Simulation summary

Within r²SCAN with HSE06 band edges, Al on Hf's site in HfZrO4 (space group P-1) (in the growth that favours it most) is found to have a formation energy with Fermi level in mid gap of 1.10 eV.
A lead antisite on the zirconium site (PbZr) in ordered PbZr0.2Ti0.8O3 (space group Cmm2) (at the defect's most favorable μ limit) was studied in r²SCAN with HSE06 band edges, where its formation energy with Fermi level in mid gap equals 0.81 eV.
Gd on Ca's site in Ca2Al2O5 (space group Fmmm) (in the growth that favours it most) was studied in r²SCAN with HSE06 band edges, where its formation energy with Fermi level in mid gap equals -0.81 eV.
Within r²SCAN with HSE06 band edges, a cobalt dopant on a zinc site (CoZn) in trirutile zinc tantalate (at the defect's most favorable μ limit) (remark: further charges may be stable) is found to have a formation energy with Fermi level in mid gap of 0.00 eV.
Within r²SCAN with HSE06 band edges, a ruthenium dopant on a titanium site (RuTi) in rutile (titanium dioxide) (at the defect's most favorable μ limit) is found to have a formation energy with Fermi level in mid gap of 0.35 eV.
A molybdenum dopant on a niobium site (MoNb) in rubidium niobate (space group P4mm) (at the defect's most favorable μ limit) was studied in r²SCAN with HSE06 band edges (remark: further charges may be stable), where its formation energy with Fermi level in mid gap equals -0.27 eV.
An oxygen dopant on a fluorine site (OF) in Ba2F6Zn (space group I4/mmm) (4c site at fractional coordinates (0, 0.5, 0), growth optimized for forming this defect) was studied in r²SCAN with HSE06 band edges, where its formation energy with Fermi level in mid gap equals 0.93 eV.
Within r²SCAN with HSE06 band edges, a chlorine dopant on an oxygen site (ClO) in magnesium orthogermanate (space group Imma) (most favourable growth environment for this defect, position 8i, (x, y, z) = (0.22, 0.25, 0.0)) (remark: further charges may be stable) is found to have a formation energy with Fermi level in mid gap of 1.01 eV.
Within r²SCAN+rVV10 with HSE06 band edges, P on N's site in C18H18Br2N2 (space group P21/c) (in equilibrium with the phases into which the crystal would decompose) (remark: Its formation energy is below zero at every Fermi level, so either the crystal takes up this defect in bulk, or a competing phase that would limit it isn't listed) is found to have a formation energy with Fermi level in mid gap of -0.15 eV.
Within r²SCAN with HSE06 band edges, a bismuth antisite on the lanthanum site (BiLa) in BiLaO4 (space group C2/c) (chemical potentials set by the host's decomposition products) is found to have a formation energy with Fermi level in mid gap of 0.13 eV.
Interstitial Ba in BaGaF5 (space group P212121) (in the growth that favours it most) was studied in r²SCAN with HSE06 band edges (remark: further charges may be stable), where its formation energy with Fermi level in mid gap equals 2.35 eV.
A copper antisite on the bismuth site (CuBi) in BiCuO2 (space group P2_1/m) (at the defect's most favorable μ limit) was studied in r²SCAN+rVV10 with HSE06 band edges, where its formation energy with Fermi level in mid gap equals 0.95 eV.
V on Ta's site in Ba5Ta4O15 (space group P-3m1) (site 2c at 0 0 0.31, in the growth that favours it most) was studied in r²SCAN with HSE06 band edges, where its formation energy with Fermi level in mid gap equals 0.53 eV.
A cobalt dopant on a cadmium site (CoCd) in Ca9CdO10 (space group C2/m) (at the defect's most favorable μ limit) was studied in r²SCAN with HSE06 band edges (remark: further charges may be stable), where its formation energy with Fermi level in mid gap equals 0.89 eV.
Within r²SCAN+rVV10 with HSE06 band edges, a nitrogen-site vacancy (VN) in Ba2GaGeN (space group P2_1/m) (at the defect's most favorable μ limit) (remark: further charges may be stable) is found to have a formation energy with Fermi level in mid gap of 0.16 eV.
Within r²SCAN with HSE06 band edges, a chromium dopant on a magnesium site (CrMg) in CaIrO3-type magnesium metagermanate (at the defect's most favorable μ limit) (remark: further charges may be stable) is found to have a formation energy with Fermi level in mid gap of -0.15 eV.